Calculated properties

| Compound | Space group | System | Functional | Remark | Result |
|---|---|---|---|---|---|
| TiN | Fm-3m | (332) surface, unreconstructed, vicinal to Ti-ended (111), lowest-energy edge termination in PBEsol at midway chemical potentials, whose least coordinated atom is Ti with 3 neighbours, with 0.67 more N atoms per period than the crystal and its terraces would have | RPBE on rescaled PBEsol geometries | not checked against measurements | surface energy (chemical potentials midway between the pure elements' limits) 2.90 J/m2 |
| surface reaction N<sub>2</sub>O_ads → N<sub>2</sub>_ads + O_ads on Ir(111) with 7.8 × 10¹⁴ cm⁻² of preadsorbed CO | - | periodic surface cell of 1.03 square nanometres | harmonic transition-state theory on RPBE//rev-vdW-DF2 | the layer rearranges into a higher form than its reference, and a lower one may exist; the reactant is unbound in this method, so this means little | log10 of the forward rate constant in s⁻¹ (200 °C) 12.6; log10 of the forward rate constant in s⁻¹ (300 °C) 12.7; log10 of the forward rate constant in s⁻¹ (400 °C) 12.7 |